Computed values

Task: estimate the r²SCAN result for Au2Pd2SnSb (Pmm2).
Answer: near-Fermi-level density of states (DOS, window half-width ≈ 0.4 eV) 0.435 states/eV per atom

Q: What does PBE+D3(BJ) give for HgAgBrI (P3m1) (at 1.5 GPa) (remark: doubtful)?
A: The near-Fermi-level density of states (DOS, window half-width ≈ 0.4 eV) is 0.512 states/eV per atom.

Q: What does GGA-PBEsol give for In3Ga3N4As2 (Cm)?
A: The near-Fermi-level density of states (DOS, window half-width ≈ 0.4 eV) is 0.089 states/eV per atom.

Q: What does GGA-PBE give for Ba10InAl10Pb (Pmm2, orthorhombic)?
A: The near-Fermi-level density of states (DOS, window half-width ≈ 0.4 eV) is 0.573 states/eV per atom.

Q: What does r²SCAN give for WRe3STe7 (Pm, monoclinic)?
A: The near-Fermi-level density of states (DOS, window half-width ≈ 0.4 eV) is 0.398 states/eV per atom.

Q: What does r²SCAN give for NbTe2 (Pa-3)?
A: The near-Fermi-level density of states (DOS, window half-width ≈ 0.4 eV) is 1.177 states/eV per atom.

Task: estimate the rev-vdW-DF2 result for PbSi3C3Sn (P3m1, trigonal) (+3% uniaxial strain along [11-20]) (remark: doubtful: the cells may differ in a second way, such as a distortion that only some of them made, so their differences needn't come from the stated change).
Answer: near-Fermi-level density of states (DOS, window half-width ≈ 0.4 eV) 0.207 states/eV per atom and ΔE vs. the undeformed cell 7.747 meV atom⁻¹

Task: estimate the r²SCAN result for Ge3Sb4 (Fd-3m, cubic).
Answer: near-Fermi-level density of states (DOS, window half-width ≈ 0.4 eV) 0.641 states/eV per atom, second-order elastic constant C11 53.90 GPa, second-order elastic constant C12 50.67 GPa and second-order elastic constant C44 -0.26 GPa

Q: What does AM05 give for Ru2P (Pnma) (+0.5% biaxial strain in the (001) plane)?
A: The near-Fermi-level density of states (DOS, window half-width ≈ 0.4 eV) is 0.915 states/eV per atom.

Q: What does GGA-PBE give for Ba4FeNiO8 (Pc)?
A: The near-Fermi-level density of states (DOS, window half-width ≈ 0.4 eV) is 0.336 states/eV per atom, the spin polarization ratio near the Fermi energy is 51.32 % and the max. atomic spin moment ms is 2.446 μB.

Task: estimate the GGA-PBEsol result for trimolybdenum phosphide (I-42m, tetragonal) (-3.6% biaxial strain in the (001) plane, other dimensions held).
Answer: near-Fermi-level density of states (DOS, window half-width ≈ 0.4 eV) 0.625 states/eV per atom, ΔE vs. the undeformed cell 82.68 meV atom⁻¹ and mean in-plane stress σ∥ (positive = tensile) -27.88 GPa

Task: estimate the WC result for TaNbW2S8 (P-6m2).
Answer: near-Fermi-level density of states (DOS, window half-width ≈ 0.4 eV) 0.341 states/eV per atom